Computed values

YRu2RhB2 (Cmmm, #65) | M06-SX | calculated bandgap 0.00 eV